Simulation summary

| Compound | Symmetry | System | Theory | E_form [eV] |
|---|---|---|---|---|
| Fe2Pt5Ni5 | No. 12 | neutral Pt-site vacancy (next to 8 Ni and 4 Pt), 36-atom cell, from the pure elements | DFT-PBEsol | 1.7 |